## a single Ru adatom on Co(0001) with Mg in a quarter of its top layer
RPBE results
remark: the added element's arrangement is assumed
d(ad–Co), shortest, most stable site: 2.39 Å
adatom height at the lowest-energy site, relative to the outermost atom of the clean surface: 0.94 Å
Bader charge q in the most favorable site: -0.80 e
unsigned Hirshfeld spin moment of the adatom in its ground-state adsorption site: 1.83 Bohr magnetons